Calculated properties

With r2SCAN meta-GGA, we obtain for zirconium nickel boride (ZrNi₄B₂) (P4₂/mnm) a V/N of 10.3 Å³ per atom.

Measurements on BaSi2 (Pnma) find a density of 3.68 g/cm³ (orthorhombic BaSi2 type). With r2SCAN+rVV10, we obtain for orthorhombic BaSi₂ a mass per unit volume of 3.70 g cm⁻³, a decomposition energy (negative if stable) of -19 meV/atom and an E_coh per atom of 4.42 eV per atom.

Calculations on potassium tungsten molybdenum telluride (K₂W₃Mo₃Te₆) (Pm) with r2SCAN+rVV10 yield an incompressibility of 37 GPa.

With GGA-PBE, we obtain for rosiaite (PbSb₂O₆) a formation energy of -1.37 eV per atom.